DFT results

Within r2SCAN and r2SCAN+rVV10, La5GaSe8 (I-4, #82) (remark: signs depend on the cell's orientation) is found to have a Pockels tensor component r63 of -1.11 pm/V, a Pockels tensor component r13 of 0.87 pm/V, a Pockels tensor component r41 of -0.41 pm/V and a Pockels tensor component r51 of 0.05 pm/V.
Within r²SCAN, CdBeSe2 (Pna21, #33) (remark: signs depend on the cell's orientation) is found to have a Pockels tensor component r33 of 2.21 pm/V, a Pockels tensor component r23 of -1.41 pm/V, a Pockels tensor component r42 of -1.11 pm/V, a Pockels tensor component r51 of -0.84 pm/V and a Pockels tensor component r13 of -0.58 pm/V.
Zr3GeO8 (I-42m, #121) was studied in r²SCAN (remark: signs depend on the cell's orientation), where its Pockels tensor component r41 equals -2.63 pm/V and its Pockels tensor component r63 equals -1.54 pm/V.
Within r²SCAN, Lu3TaO7 (C2221, #20) (remark: signs depend on the cell's orientation) is found to have a Pockels tensor component r41 of 0.77 pm/V, a Pockels tensor component r63 of -0.69 pm/V and a Pockels tensor component r52 of 0.08 pm/V.
Within r²SCAN, Mg3InGaO6 (R3m, #160) (remark: signs depend on the cell's orientation) is found to have a Pockels tensor component r33 of 1.48 pm/V, a Pockels tensor component r22 of 0.17 pm/V, a Pockels tensor component r51 of -0.13 pm/V and a Pockels tensor component r13 of 0.10 pm/V.
SeS2 (P1, #1) was studied in r2SCAN and r2SCAN+rVV10 (remark: signs depend on the cell's orientation), where its Pockels tensor component r62 equals 4.80 pm/V, its Pockels tensor component r21 equals 2.81 pm/V, its Pockels tensor component r22 equals 2.41 pm/V, its Pockels tensor component r52 equals -2.01 pm/V, its Pockels tensor component r63 equals -1.64 pm/V and its Pockels tensor component r41 equals -1.23 pm/V.
Ba2In2O5 (I-42m, #121) was studied in r²SCAN (remark: signs depend on the cell's orientation), where its Pockels tensor component r63 equals -7.49 pm/V and its Pockels tensor component r41 equals -5.69 pm/V.
Ag2SiO3 (P212121, #19) was studied in r²SCAN (remark: signs depend on the cell's orientation), where its Pockels tensor component r52 equals 0.32 pm/V, its Pockels tensor component r41 equals 0.12 pm/V and its Pockels tensor component r63 equals -0.01 pm/V.